{"compound": "LaTaSi3", "space_group": "P63/mmc", "system": "(11-20) surface, 9.3 Å thin film", "method": "HSEsol+SOC", "work function Φ [eV]": 4.39}
{"compound": "Sc2Ru3Al", "space_group": "Cmmm", "system": "(010) surface, 19.7 Å film", "method": "r2SCAN", "work function Φ [eV]": 4.26}